CrSr3N3(0001) surface in P63/m, treated as non-magnetic / r²SCAN / surface energy 0.73 J/m2
wurtz-stannite CdAg2SiS4(230) surface / r²SCAN+rVV10 (remark: perhaps lowered by a distortion) / surface energy 0.43 J/m2
GdPdZn in Pnma, (112) surface / r²SCAN / surface energy 1.23 J/m2
GaPSe2S2 in P222, (013) surface / r²SCAN (remark: may be polar) / surface energy 0.23 J/m2
TiVGeC in P63mc, (10-11) surface / r²SCAN / surface energy 2.00 J/m2
Mn2K2Si3O9(011) surface in Pc / r²SCAN (remark: may be polar) / surface energy 0.89 J/m2
Sn6Rh4Mn(131) surface in I-42m / r²SCAN / surface energy 1.17 J/m2
Sn3AgHf5(10-11) surface in P63/mcm / PBEsol (remark: perhaps lowered by a distortion) / surface energy 1.65 J/m2
CrCeN2(110) surface in Pnma / PBEsol / surface energy 1.64 J/m2
SrZnAsF in P4/nmm, (103) surface / r²SCAN / surface energy 0.71 J/m2
Co4ZnSi3 in R3, (21-31) surface / r²SCAN / surface energy 2.21 J/m2
Pb2Na13(212) surface in P-1 / r²SCAN / surface energy 0.30 J/m2
aluminum selenide(010) surface in Cc / r²SCAN / surface energy 0.42 J/m2
NiGeO2(101) surface in P21 / r²SCAN+U / surface energy 0.55 J/m2
Ag2HgGeTeSe3 in P1, (010) surface / r²SCAN / surface energy 0.22 J/m2
Zr21S8(120) surface in I4/m / r²SCAN / surface energy 1.69 J/m2